Computed values

Ag2GaBO4 (I-4, No. 82), +1.5% biaxial strain in the (001) plane, other dimensions held by GGA-PBEsol -> E_strain 5.095 meV/atom, mean in-plane normal stress in the tension-positive convention 4.712 GPa
Li2GaBS4 (I-4, No. 82) by GGA-PBEsol -> C13 49.98 GPa, C33 71.54 GPa, C44 43.19 GPa, νH 0.294, longitudinal sound speed in the polycrystalline material 5.893 km s⁻¹, vt (polycrystal) 3.185 km s⁻¹
AuCd5 (P-62m, No. 189), on the lattice of AuAg5 by MS0 -> D(E) averaged from about 0.2 eV below to about 0.2 eV above EF 0.226 states/eV per atom
CsKPdBr4 (I-4m2) by rSCAN (remark: doubtful: it includes the strain energy of another functional's geometry) -> E_f -1.43 eV per atom
GaGeBi (R-3m, No. 166) by PBEsol+D3(BJ) -> D(E) averaged from about 0.2 eV below to about 0.2 eV above EF 0.188 states/eV per atom
Rb2YScS4 (P-3m1, No. 164) by MS-PBEl -> harmonic mean of the directional hole effective masses 0.715 mₑ
Ta2TiIr (Fm-3m, No. 225) by r2SCAN+SOC -> E_f -0.40 eV per atom
Zr4PtAg (P4/mmm, No. 123) by LAK -> D(E) averaged from about 0.2 eV below to about 0.2 eV above EF 0.497 states/eV per atom
B4PAsSb2 (Amm2) by mBJ -> computed bandgap energy 1.19 eV
SrMgLaIn (P4mm) by optB88-vdW -> D(E) averaged from about 0.2 eV below to about 0.2 eV above EF 0.841 states/eV per atom, avg. Fermi velocity vF 2.826 10⁵ m/s
InGa3Se4Te2 (Cm, No. 8) by PET-MAD-S 1.6+D3(BJ) (machine-learned potential) -> frequency of the lowest Γ-point optical mode (negative values denote imaginary frequencies) 41.24 1/cm
CsLiSnCl6 (P312, No. 149) by HSE -> lattice parameter a 6.609 Å, unit-cell parameter c 7.817 Å, D_calc 2.647 g/cc, mean nearest-neighbor separation 2.582 Å, mean separation ⟨d⟩ between chlorine and its 2 closest neighbors 2.522 Å